Q: What does DFT-PBEsol give for a CsCl-type CoSi(110) slab (Pm-3m) (5.8-Å-thick slab)?
A: The near-Fermi-level density of states (DOS, window half-width ≈ 0.2 eV) is 0.627 states/eV per atom, the spin polarization ratio near the Fermi energy is 2.61 % and the max. atomic spin moment ms is 0.173 μ_B.

Task: estimate the DFT (LDA) result for NbO5Ta (P2/m).
Answer: calculated largest spacing between adjacent energy levels near the Fermi level 2.824 eV and calculated E_LUMO − E_HOMO 2.824 eV

Task: estimate the DFT-PBEsol result for the point defect Nb_{Zr} in O2Zr (Ccce) (+2% biaxial strain in the (110) plane, 1/8 doping).
Answer: substitution energy E_sub 3.40 eV

Q: What does DFT-PBEsol give for the (100) surface of FeB-type TiSi (Pnma) (6.5 Å film)?
A: The average distance from each atom to its closest neighbor is 2.431 Å, the slab thickness d between the centres of the outermost atoms is 4.811 Å and the minimum distance between any two atoms is 2.368 Å.